SiGe [C2/m], neutral Si vacancy, under -1% of biaxial strain in the (11-20) plane ({110} on the underlying cubic axes), 36-atom cell; PBE; calculated gap between filled and empty levels 0.000 eV